DFT results

According to rev-vdW-DF2, an antiparallel MoSe$_{2}$-on-WSe$_{2}$ heterobilayer with AbA CbC stacking (sites lettered from the bottom, anions in capitals, strained to a common lattice, in an applied vertical field D/ε0, positive upward, atoms held fixed) (remark: not checked against measurements) has an energy relative to AbA BaB stacking at 2 V/nm of 24.93 meV per unit cell.